compound & space group & case & method & remark & E$_{form}$ [eV atom⁻¹] \\
\hline
TaWMo$_2$As$_4$ & P-6m2 & - & WC & - & 0.4 \\
antiperovskite Cr$_3$GaN & Pm-3m & - & LDA & - & -0.5 \\
Pb$_2$ZrTiO$_6$ & R3m & - & vdW-DF-C09 & doubtful: it includes the strain energy of another functional's geometry & -2.8 \\
ScTaSbP & P-6m2 & P-6m2 order with 35% unlike pairs & MACE-MPA-0 (machine-learned potential) & - & -0.8 \\
HfWTi$_2$O$_8$ & Pmm2 & - & PBEsol & - & -2.8 \\
ZrReB4 & P-6m2 & - & r2SCAN+rVV10 & doubtful: it includes the strain energy of another functional's geometry & -0.4 \\
AuTlSe$_2$ & I-4m2 & - & r2SCAN+D4 & - & 0.0 \\
Pt$_5$PdGe$_2$Si & Amm2 & - & rev-vdW-DF2 & - & -0.4 \\
TlPI$_4$ & Cmmm & - & r2SCAN & doubtful: it includes the strain energy of another functional's geometry & -0.3 \\
ZrV3Si8 & Cm & - & PBEsol & - & -0.4 \\
ordered NiGe$_{0.5}$Si$_{0.5}$ & Pmn2$_1$ & - & SevenNet-l3i5 (machine-learned potential) & - & -0.4 \\
ordered AlSe$_{0.75}$S$_{0.25}$ & P3m1 & - & PET-OMAD-S+D3(BJ) (machine-learned potential) & - & -0.7 \\